First-principles data

[HSE06 on r2SCAN geometries] amorphous InGaZnO4 of low density (5.53 g/cm³), O atom (bonded to 2 In, 1 Ga and 1 Zn at 1.86 to 2.30 Å), defect-free, quenched sample 2 (remark: such values missed their lab check; a learned potential made the glass): NQCC C_Q for ¹⁷O = -0.88 MHz